Calculated properties

Crystal & Symmetry & System & Theory & Formation energy [eV] \\
\hline
Ga2PdY & Cmcm & neutral vacant palladium site (Va(Pd)), 32-atom host supercell, chemical potentials taken from the elemental phases & DFT-r2SCAN & 2.53 \\